DFT results

zinc oxide was studied in PBEsol+D3(BJ), where its energy relative to the P42/mnm structure equals -39.60 meV/atom.